Simulation summary

Cl substituting for Al at the (101)[010] symmetric tilt grain boundary in θ-CuAl2 (one solute atom per 0.92 nm²) was studied in r2SCAN meta-GGA (remark: not checked against measurements; a lower structure of the clean boundary exists; the solute relaxes over 1 Å off that site), where its E_seg at the most stable segregation site, relative to a substitutional site in bulk CuAl2 (negative if bound) equals -1.12 eV.